At the r²SCAN+rVV10 level, vacancy-compensated Ga-doped Pca2₁ Hf₀.₅Zr₀.₅O₂, Ga on 6.25% of cation sites and vacancies on 1.56% of O sites ((111) film at +1% biaxial strain, one quasi-random Hf15Zr15Ga2O63 cell) (remark: not checked against measurements) shows an a-axis lattice constant of 5.271 Å, a b of 5.041 Å and a cell parameter c of 5.071 Å.

At the DFT (LDA) level, wz-ZnO with a cation-site Mg concentration of 58.3% (stress-free, one quasi-random Mg28Zn20O48 cell) (remark: not checked against measurements) shows an a-axis lattice constant of 3.222 Å and a cell parameter c of 5.076 Å.